RPBE gives ordered InAs0.5P0.5 (I-42d) an adsorption energy of C by RPBE of 4.02 eV.
DFT-r2SCAN gives Ba4Ge3O10 (C2) a mean surface energy of the equilibrium shape of 0.59 J/m² and an elongation of the equilibrium shape of 1.1.
DFT-r2SCAN predicts that V3(PO4)2 (P21/c) has a formation energy of -2.40 eV/atom.
r²SCAN, harmonic gives Ta3Ru (P4/nmm) a lowest optical phonon at Γ (negative if imaginary) by r2SCAN of 61 cm⁻¹, a highest phonon at Γ without the LO shift by r2SCAN of 206 cm⁻¹, a lowest phonon among the waves that double the cell (negative if imaginary) by r2SCAN of 32 cm⁻¹, a most imaginary phonon (negative, or 0 if there is none) by r2SCAN of 0 cm⁻¹, a top of the phonon spectrum by r2SCAN of 209 cm⁻¹ and a mean phonon frequency by r2SCAN of 150 cm⁻¹.
DFT-r2SCAN predicts that Mo7Al6B28 (P6/m) has a shear modulus of 159 GPa and a Young's modulus of 389 GPa.
DFT-r2SCAN gives YZrNi2 (P21/m) a density of 6.78 g/cm³, an energy above competing phases of 7 meV/atom and a states at Fermi level of 0.68 per eV per atom.
DFT-r2SCAN predicts that Ti3CuO (Cmcm) has a volume of 13.0 Å³/atom.
revTPSS gives HfGeS (P4/nmm) a density of 9.17 g/cm³ and a states at Fermi level of 0.15 per eV per atom. In experiments on it, the density is 9.09 g/cm³ (tetragonal, X-ray density).
DFT-r2SCAN gives Ta3ZnN (Cmcm) an energy of the cheapest swap of two unlike atoms of 3.20 eV.
DFT-r2SCAN gives NbIr (Pmma) a formation energy of -0.56 eV/atom.
a learned potential, on slabs that it relaxed and DFT didn't gives Laves phase Mg2Cu3Si (face: (0 0 1)) a mean surface energy of the equilibrium shape, from slabs that a learned potential relaxed and DFT didn't of 1.44 J/m², a share of the equilibrium shape on its main form of face, from slabs that a learned potential relaxed and DFT didn't of 42 %, a flatness of the equilibrium shape, from slabs that a learned potential relaxed and DFT didn't of 1.01, an elongation of the equilibrium shape, from slabs that a learned potential relaxed and DFT didn't of 1, a sphericity of the equilibrium shape, from slabs that a learned potential relaxed and DFT didn't of 0.96 and a share of the equilibrium shape on {001}, from slabs that a learned potential relaxed and DFT didn't of 3 %.
DFT-r2SCAN predicts that Ba2(O2)(OH)2 (P21/c) has a density of 4.92 g/cm³, an energy above competing phases of 25 meV/atom and a cohesive energy of 4.48 eV/atom.
r²SCAN+rVV10 predicts that PbHg6Cd11Se6S12 (P1) has a magnetic moment of 0.00 μB/atom.
DFT-HSE06 gives MgZn2Te2Se (P3m1) a calculated band gap of 2.35 eV.
DFT-r2SCAN predicts that ReRhIr2 (Cmcm) has a formation energy of -0.14 eV/atom.
DFT-r2SCAN predicts that LiAg24Ca7F48 (P1) has a volume of 14.4 Å³/atom.
r²SCAN+rVV10 gives K2Sr3O4 (R-3m) a shear modulus of 26 GPa and a Young's modulus of 63 GPa.
DFT-HSE06 predicts that Ga7TcSi7O24(PO4) (P1) has a calculated band gap of 1.81 eV.
DFT-r2SCAN gives Sm4LuAg8In3 (Pm-3m) (remark: 4f levels left out) a calculated band gap of 0.00 eV.
DFT (LDA) predicts that LuIr3Ge2 (Imma) has a shear modulus of 87 GPa and a Young's modulus of 230 GPa.
DFT-r2SCAN gives ZrSb2 (Pnma) a magnetic moment of 0.00 μB/atom.
r²SCAN+rVV10 predicts that LaSe2 (P21/c) has a magnetic moment of 0.00 μB/atom.
DFT-r2SCAN predicts that LiCdInI4 (Pnma) has a volume of 35.6 Å³/atom.
DFT-r2SCAN predicts that NaLu2Se3 (P63/mmc) has a shear modulus of 27 GPa and a Young's modulus of 70 GPa.